First-principles data

Compound  Space group  System  Method  Remark  Result
TiSnSe4  C2/m  +2.4% biaxial strain in the (100) plane  r2SCAN+D3(BJ)  without LO-TO splitting  maximum zone-center phonon frequency (no LO-TO splitting) 270 cm⁻¹
Cl6Cs2KTl  No. 225  -  HSE06  -  calculated minimum direct band gap 3.779 eV